Computed values

atomic hydrogen adsorbate on unpassivated TiC(100), surface concentration 0.82E14 cm-2
functional: rev-vdW-DF2
shortest adsorbate–surface H–C distance: 1.13 Å